Computed values

At the hybrid DFT (HSE06) level, nickel indium aluminum oxide (Ni2InAlO5) (P21) shows a calculated Eg of 3.4 eV. According to GW (G0W0 from r²SCAN), Al(OH)F2 (I41/amd) has a calculated Eg of 10.4 eV. According to hybrid DFT (HSE06), ZnSiO3 (P63/mmc) has a calculated Eg of 4.2 eV. According to DFT (r2SCAN), vanadium molybdenum nitride (VMo3N4) (P63mc) has a calculated Eg of 0.0 eV. At the DFT (r2SCAN) level, tausonite (SrTiO3) shows a calculated Eg of 2.3 eV. Measurements on it find a band gap of 3.2 eV (cubic perovskite). According to r²SCANh, Gd2Nb2O7 (Fd-3m) has a calculated Eg of 0.9 eV. At the r²SCAN+rVV10 level, molybdenum germanide (MoGe) (P4/nmm) (no spin) shows a calculated Eg of 0.0 eV. According to DD-r²SCANH, Si6B7P7H36 (R3) has a calculated Eg of 9.2 eV.